Simulation summary

formula; system; method; mean distance from Li to 3 N neighbours (for the defect's Li) [Å]
hexagonal gallium nitride; (Li_Ga–Mn_Ga) defect complex, charge -1, Cs symmetry; PBEsol at r2SCAN's lattice; 2.003